{"compound": "polar o-phase (Pca21) HfO2 (101) film with 8 layers of metal ions and vacuum on both sides", "system": "top and bottom surfaces each with 3 adsorbed HF per 36 Å² cell, polar direction c", "method": "r²SCAN+rVV10", "remark": "not checked against measurements; it may have no barrier to the lower form; only metastable", "mean bond distance of H2O with 1 neighboring cation at the surface with negative polarization charge [Å]": 2.25, "average net Bader charge of 1-fold cation-coordinated H2O at the negative polar surface [e]": 0.06}
{"compound": "unsupported 6-cation-layer Hf0.5Zr0.5O2 (010) slab cleaved from the centrosymmetric orthorhombic Pbcn phase", "system": "hkl relative to a 4.9 Å × 5.7 Å × 5.2 Å cell, alternating Hf and Zr cation planes, each surface covered with 1 H2O per 26 Å² cell", "method": "r²SCAN+rVV10", "remark": "not checked against measurements; it may have no barrier to the lower form; sensitive to the arrangement of H; only metastable", "average bond length of 1-fold cation-coordinated H2O at the termination with the higher vacuum level [Å]": 2.30, "atoms-in-molecules (AIM) charge averaged over H2O species bonded to 1 cation on the face with the higher-lying vacuum level [e]": 0.01}